## NiSi (space group Pnma), interstitial Cu
PBEsol on r2SCAN geometries results
remark: not checked against measurements; it pushes an atom of Ni off its site
dissolution energy of Cu, referenced to bulk Cu: 1.73 eV

## an extra Mo atom in amorphous Nb2O5, charge +3, Fermi level at mid-gap, mean over cells' lowest sites
HSE06 on r2SCAN geometries results
remark: not checked against measurements; a learned potential made the glass
solution energy (atomic Mo reference): -8.40 eV

## glassy phosphosilicate network of composition Si32P4O74 with 0.125 P atoms per Si, one He atom, deepest energy well in a single cell, centered 3.04 Å from the closest atom of the undisturbed matrix, with a closest contact of 3.08 Å between He and O
r2SCAN+rVV10 results
remark: not checked against measurements; the glass is a bond-switching model
ΔE_sol (free gas → dissolved state, negative if exothermic): -0.05 eV
zero-point energy correction to the solution energy: 0.01 eV

## AlTiN2 (space group I41/amd, #141), F_i, most stable site, F takes a site of N and pushes that atom out, F next to 2 Al and 3 Ti and 1 N, host N displaced off the lattice sites, F taken from F2 gas
RPBE on rescaled r2SCAN geometries results
remark: not checked against measurements
heat of solution without zero-point correction: 1.95 eV
solution energy including r2SCAN zero-point energy: 1.99 eV

## Rh_i in a-SiCN:H ([H] = 39 at.%), charge state 0, averaged over the lowest-energy site in each cell
r2SCAN meta-GGA results
remark: not checked against measurements; the glass is a bond-switching model
E_sol (ref. bulk Rh): 1.73 eV
solution energy (atomic Rh reference): -3.68 eV

## extra aluminum atom in a bond-switched, ordinary-density glassy SiO2 model, in charge state +2, EF = (E_VBM + E_CBM)/2, averaged over the most favourable site per cell
r2SCAN+rVV10 on r2SCAN geometries results
remark: not checked against measurements; the glass is a bond-switching model
E_sol (ref. bulk Al): 2.41 eV
solution energy (atomic Al reference): -1.32 eV

## hydrogenated amorphous Si network (H12Si108) in which 10% of the atoms are H, one CO2 molecule, deepest energy well in a single cell, centered 2.36 Å from the closest atom of the undisturbed matrix, with a closest contact of 2.32 Å between O and H
r2SCAN on r2SCAN+rVV10 geometries results
remark: not checked against measurements; a learned potential made the glass; for the intact gas, which may also react with the glass
ΔE_sol (free gas → dissolved state, negative if exothermic): 0.09 eV

## an extra Ca atom in amorphous silicon oxycarbide with 9% C and no H, charge +2, Fermi level at mid-gap, mean over cells' lowest sites
HSE06 on r2SCAN geometries results
remark: not checked against measurements; the glass is a bond-switching model
solution energy (atomic Ca reference): -3.89 eV

## Mg atom dissolved interstitially in amorphous Al2SiO5, charge state 0, averaged over the lowest-energy site in each cell
r2SCAN+rVV10 on r2SCAN geometries results
remark: not checked against measurements; a learned potential made the glass
E_sol (ref. bulk Mg): -0.35 eV
solution energy (atomic Mg reference): -2.16 eV

## Na atom dissolved interstitially in amorphous AlN, in charge state +1, EF = (E_VBM + E_CBM)/2, averaged over the most favourable site per cell
DD-PBE0 on r2SCAN geometries results
remark: not checked against measurements; a learned potential made the glass; the glass settled further in some cells
solution energy (atomic Na reference): -0.97 eV

## diniobium nitride (space group P-31m, #162), Co_N, most stable of the symmetry-inequivalent sites
r2SCAN meta-GGA results
remark: not checked against measurements
Co impurity formation energy, referenced to bulk Co and N2: 5.68 eV

## an extra Al atom in organosilicate glass (SiCOH) with one methyl group to three Si, charge +1, Fermi level at mid-gap, mean over cells' lowest sites
PBEsol on r2SCAN geometries results
remark: not checked against measurements; the glass is a bond-switching model
E_sol (ref. bulk Al): 0.91 eV
solution energy (atomic Al reference): -2.90 eV